{"formula": "CuAl2", "sg": "I4/mcm", "case": "randomly distributed Mo_Al substitutional defects, defect-to-lattice-site ratio 6.2:100, corresponding to 9% of the aluminum positions", "xc": "GGA-PBEsol", "minimum interatomic distance r_min for Mo-Mo pairs [angstrom]": 2.28, "minimum interatomic distance r_min for Mo-Cu pairs [angstrom]": 2.58, "minimum interatomic distance r_min for Mo-Al pairs [angstrom]": 2.51, "minimum interatomic distance r_min for Cu-Cu pairs [angstrom]": 2.31, "minimum interatomic distance r_min for Cu-Al pairs [angstrom]": 2.38, "minimum interatomic distance r_min for Al-Al pairs [angstrom]": 2.57}
{"formula": "amorphous phase of Ru36Mo24N40", "case": "melt-and-quench method", "xc": "GGA-PBEsol", "remark": "some light atoms bonded to each other; not fully relaxed; a learned potential made the glass", "separation of the closest pair of Mo atoms [angstrom]": 2.52, "shortest d(Mo–Ru) [angstrom]": 2.45, "shortest d(Mo–N) [angstrom]": 1.86, "separation of the closest pair of Ru atoms [angstrom]": 2.43, "shortest d(Ru–N) [angstrom]": 1.86, "separation of the closest pair of N atoms [angstrom]": 1.29}